Calculated properties

## ordered NiSi₀.₅Ge₀.₅ (Pmc2₁)
MACE-MPA-0 (machine-learned potential) results
shear modulus (Hill average): 66.93 GPa
Young's modulus (Hill average): 174.5 GPa
Poisson's ratio (Hill average): 0.303
longitudinal speed of sound in a polycrystal: 5.806 km/s
transverse speed of sound in a polycrystal: 3.084 km/s
elastic Debye temperature: 437.9 K

## Al₃Ga₃AsSb₅ (Cm)
PET-OMat-S (machine-learned potential) results
shear modulus (Hill average): 28.78 GPa
Young's modulus (Hill average): 71.90 GPa

## LaSiGeTaO₈ (I4̄m2)
MACE-MPA-0 (machine-learned potential) results
shear modulus (Hill average): 45.88 GPa
Young's modulus (Hill average): 125.7 GPa
elastic constant C11: 262.0 GPa
elastic constant C12: 56.77 GPa
elastic constant C13: 113.0 GPa
elastic constant C33: 437.9 GPa

## NiIrTi₂Ge₂ (Pmn2₁)
PET-OMat-S (machine-learned potential) results
shear modulus (Hill average): 70.97 GPa
Young's modulus (Hill average): 186.6 GPa

## Cd₄BeSe₂Te₃ (Cm)
PET-OMAD-S (machine-learned potential) results
shear modulus (Hill average): 16.91 GPa
Young's modulus (Hill average): 45.25 GPa
Poisson's ratio (Hill average): 0.338
longitudinal speed of sound in a polycrystal: 3.473 km/s
transverse speed of sound in a polycrystal: 1.718 km/s
elastic Debye temperature: 186.9 K

## Si₅C₃SnGe (Cm)
MACE-MPA-0 (machine-learned potential) results
shear modulus (Hill average): 44.12 GPa
Young's modulus (Hill average): 117.4 GPa
highest zone-centre vibration of the computed cell: 690.8 cm⁻¹
Poisson's ratio (Hill average): 0.330
longitudinal speed of sound in a polycrystal: 6.475 km/s
transverse speed of sound in a polycrystal: 3.260 km/s

## ordered AlP₀.₂₅As₀.₇₅ (I4̄2m)
MACE-MPA-0 (machine-learned potential) results
shear modulus (Hill average): 38.51 GPa
Young's modulus (Hill average): 100.9 GPa
elastic constant C11: 121.7 GPa
elastic constant C12: 71.68 GPa
elastic constant C13: 72.21 GPa
elastic constant C33: 121.8 GPa

## In3GaSb4 (P-43m)
SevenNet-l3i5 (machine-learned potential) results
shear modulus (Hill average): 13.32 GPa
Young's modulus (Hill average): 35.50 GPa
highest zone-centre vibration of the computed cell: 171.9 cm⁻¹
energy of mixing from InSb and GaSb in the F-43m structure: -1.944 meV/atom
Poisson's ratio (Hill average): 0.332
Vickers hardness (empirical estimate): 2.012 GPa

## NiCoFe (I4mm)
EAM (force field) results
shear modulus (Hill average): 56.29 GPa
Young's modulus (Hill average): 150.6 GPa
elastic constant C11: 265.1 GPa
elastic constant C12: 59.92 GPa
elastic constant C13: 142.8 GPa
elastic constant C33: 174.3 GPa
experimental value: NiCoFe (Fm-3m): Young's modulus = 162 GPa (polycrystal); NiCoFe (fcc, Fm-3m): shear modulus = 62.1 GPa

## RbCd3HgAs3 (Pmm2)
MACE-MPA-0 (machine-learned potential) results
shear modulus (Hill average): 8.32 GPa
Young's modulus (Hill average): 22.14 GPa
highest zone-centre vibration of the computed cell: 161.5 cm⁻¹
Poisson's ratio (Hill average): 0.330
longitudinal speed of sound in a polycrystal: 2.295 km/s
transverse speed of sound in a polycrystal: 1.156 km/s

## SnSi4C3Ge2 (P3m1)
PET-OMAD-S (machine-learned potential) results
shear modulus (Hill average): 62.45 GPa
Young's modulus (Hill average): 159.3 GPa
elastic constant C11: 188.4 GPa
elastic constant C12: 73.32 GPa
elastic constant C13: 69.83 GPa
elastic constant C33: 273.7 GPa

## CdZnMgO₃ (Cm)
SevenNet-0 (machine-learned potential) results
shear modulus (Hill average): 32.94 GPa
Young's modulus (Hill average): 90.02 GPa
highest zone-centre vibration of the computed cell: 537.3 cm⁻¹
energy of mixing from MgZn2O3 and MgCd2O3 in the Cm structure: -0.193 meV/atom
Poisson's ratio (Hill average): 0.366
longitudinal speed of sound in a polycrystal: 5.568 km/s